formula & space group & case & method & remark & defect formation enthalpy ΔH$_{f}$ [eV] \\
\hline
Li$_{4}$MgHg$_{2}$Ge & R3m & neutral Li monovacancy (V$_{Li}$) (next to 3 Ge, 4 Hg, 4 Li and 3 Mg), 32 atoms per supercell, pure elements as reference & GGA-PBE & doubtful: it includes the strain energy of another functional's geometry & 0.87 \\
TiPdSi$_{2}$ & Pmc2$_{1}$ & neutral Ti monovacancy (V$_{Ti}$), 32 atoms per supercell, pure elements as reference & r²SCAN & - & 1.63 \\
LiMgPdSn-type VFeCoAl & - & neutral Co monovacancy (v$_{Co}$), 32 atoms per supercell, pure elements as reference & GGA-PBEsol & - & 1.10 \\
hafnium carbide (HfC) & I4/mmm & neutral O interstitial (O$_{i}$), (001) biaxial strain ε = -0.8%, 32-atom cell, C-rich limit & GGA-PBE & - & 1.34 \\
AgCrTe$_{2}$ & R3m & neutral C interstitial (C$_{i}$), 28 atoms per supercell, pure elements as reference & PET-OMat-S (machine-learned potential) & - & 2.90 \\
BiSb$_{3}$SeTe$_{5}$ & Cm & neutral Te monovacancy (V$_{Te}$) (site 3 of 5), 30 atoms per supercell, pure elements as reference & PBE+D4 & doubtful: it includes the strain energy of another functional's geometry & 1.44 \\
SiGe$_{2}$N$_{4}$ & P2$_{1}$/m & neutral Ge monovacancy (V$_{Ge}$) (site 1 of 2), 28 atoms per supercell, pure elements as reference & PBE+D3(BJ) & doubtful: it includes the strain energy of another functional's geometry & 9.16 \\
α-boron & R-3m & neutral native B interstitial (B$_{i}$), 48 atoms per supercell, pure elements as reference & WC & doubtful: it includes the strain energy of another functional's geometry & 4.47 \\
SnSi5C4Ge2 & P1 & neutral Si interstitial, 24-atom cell, from the pure elements & r²SCAN & - & 3.68 \\
Co$_{2}$ZrSi$_{2}$ & Fmmm & neutral Zr monovacancy (V$_{Zr}$), (110) biaxial strain ε = -1% (indexed on the ordered crystal's axes), 25 atoms per cell, elemental reference states & r²SCAN & doubtful: it includes the strain energy of another functional's geometry & 4.46 \\
GeSi$_{2}$N$_{4}$ & Cc & neutral Ge on the Si site (Ge$_{Si}$) (site 2 of 2), 28 atoms per supercell, pure elements as reference & LAK & doubtful: it includes the strain energy of another functional's geometry & 2.44 \\
GaAl$_{4}$P$_{3}$As$_{2}$ & Cm & neutral P on the As site (P$_{As}$) (next to 1 Al and 3 Ga), 30 atoms per supercell, pure elements as reference & PBE+D3 & doubtful: it includes the strain energy of another functional's geometry & -0.28 \\
AgBiMo$_{2}$O$_{8}$ & I-4 & neutral Cu interstitial (Cu$_{i}$), 24 atoms per supercell, pure elements as reference & r²SCAN & doubtful: it includes the strain energy of another functional's geometry & 2.51 \\
MgCoGeO$_{4}$ & Imma & neutral Ge monovacancy (V$_{Ge}$), 28 atoms per supercell, pure elements as reference & BLYP & doubtful: it includes the strain energy of another functional's geometry & 3.48 \\
Ga5N2P2As & R3m & neutral P vacancy (site 2 of 2), 40-atom cell, from the pure elements & LDA & - & 2.53 \\
HfReS$_{2}$Se$_{2}$ & P-6m2 & neutral Se monovacancy (V$_{Se}$), 24 atoms per supercell, pure elements as reference & LDA & doubtful: it includes the strain energy of another functional's geometry & 2.67 \\
Hg$_{3}$Zn$_{3}$SeTe$_{5}$ & P3m1 & neutral H interstitial (H$_{i}$), 36 atoms per supercell, pure elements as reference & GGA-PBEsol & - & 1.19 \\
Zr$_{2}$GeSiO$_{8}$ & I-4 & neutral O monovacancy (V$_{O}$) (next to 1 Ge), 24 atoms per supercell, pure elements as reference & GGA-PBEsol & doubtful: it includes the strain energy of another functional's geometry & 3.84 \\
Hg$_{4}$Te$_{3}$Se & P-43m & neutral Se monovacancy (V$_{Se}$), 32 atoms per supercell, pure elements as reference & GGA-PBEsol & - & 1.38 \\
tin telluride (SnTe) & R-3m & neutral Te on the Sn site (Te$_{Sn}$), (0001) biaxial strain ε = +0.75%, 32-atom cell, Te-rich limit & AM05 & - & 0.65 \\
CdZnO2 & P3m1 & neutral Cd vacancy (site 3 of 3), 36-atom cell, from the pure elements & PET-OMat-S (machine-learned potential) & - & 4.62 \\
WMoSe$_{4}$ & P-6m2 & neutral Mo monovacancy (V$_{Mo}$), (0001) biaxial strain ε = -1.6%, 24-atom cell, relative to the pure elements & LDA & doubtful: it includes the strain energy of another functional's geometry & 5.35 \\
iron diarsenide (FeAs$_{2}$) & Pnnm & neutral Fe on the As site (Fe$_{As}$), 24-atom simulation cell, As-rich chemical potentials & PET-OMat-S (machine-learned potential) & - & 3.04 \\
molybdenum tetraboride (MoB$_{4}$) & Immm & neutral Mo monovacancy (V$_{Mo}$), 40-atom simulation cell, B-rich chemical potentials & r²SCAN & - & 4.16 \\